Zn₂Na₁₁O₈ (Pmm2) / r²SCAN / formation enthalpy -1.38 eV atom⁻¹
Sr3Y2UN6 (C2/m) / r²SCAN / formation enthalpy -1.52 eV atom⁻¹
GaCo₃Pr₃ (Cmcm) / r²SCAN / formation enthalpy -0.14 eV atom⁻¹
Sn₂Pd₃ (Ibam) / r²SCAN / formation enthalpy -0.42 eV atom⁻¹
Rh4PtZn2Ga (P4/mmm) / r²SCAN / formation enthalpy -0.39 eV atom⁻¹
Cd6PdO8 (Fm-3m) / r²SCAN / formation enthalpy -1.13 eV atom⁻¹
La₈P₃OS₄ (R3̄m) / r2SCAN+rVV10 / formation enthalpy -2.29 eV atom⁻¹
Zn₆Au₂Ag (C2/m) / r²SCAN / formation enthalpy -0.10 eV atom⁻¹
ZnLi₄TeO₆ (C2) / r²SCAN / formation enthalpy -1.87 eV atom⁻¹
Tl₅Te₂At (I4/mcm) / r2SCAN+rVV10 / formation enthalpy -0.42 eV atom⁻¹
PdMg₃Sr (P2₁/m) / r²SCAN / formation enthalpy -0.31 eV atom⁻¹
C₁₄H₁₅Cl₂N₃Zn (P1̄) / r2SCAN+rVV10 / formation enthalpy -0.15 eV atom⁻¹
Fe₅La (P6/mmm) / r²SCAN / formation enthalpy 0.13 eV atom⁻¹
Hf3Ir2Zn (P4/mmm) / r²SCAN / formation enthalpy -0.73 eV atom⁻¹
Sn₅IrBa (P4/mmm) / r²SCAN / formation enthalpy -0.30 eV atom⁻¹
Ni₆ScGe₆ (Immm) / r²SCAN / formation enthalpy -0.37 eV atom⁻¹
C7H2F4N2O (P21/c) / r2SCAN+rVV10 / formation enthalpy -0.65 eV atom⁻¹
Ba2Pd5Au12 (R-3m) / r²SCAN / formation enthalpy -0.37 eV atom⁻¹
C₃₈H₁₂F₁₀N₄ (P1̄) / r2SCAN+rVV10 / formation enthalpy -0.21 eV atom⁻¹
NpCa₂Cs₃Se₆ (C2/m) / r2SCAN+rVV10 / formation enthalpy -1.75 eV atom⁻¹
Cd₂SrNaF₈ (Pmmm) / r²SCAN / formation enthalpy -2.74 eV atom⁻¹
ThPbLi₂Cl₈ (P1̄) / r2SCAN+rVV10 / formation enthalpy -2.07 eV atom⁻¹
Pt₄Y₂GeSi₃ (P4̄m2) / r²SCAN / formation enthalpy -1.10 eV atom⁻¹
CrMoZr (Imma) / r²SCAN / formation enthalpy 0.01 eV atom⁻¹